CaSb2O6 [P6_3/mcm] was studied in r2SCAN+U, scaled to measurement, where its energy of Mn²⁺'s emission from r2SCAN+U equals 2.38 eV.

Within r2SCAN+U, scaled to measurement, ZnSCl2 [C2] is found to have an energy of Mn²⁺'s emission from r2SCAN+U of 2.40 eV.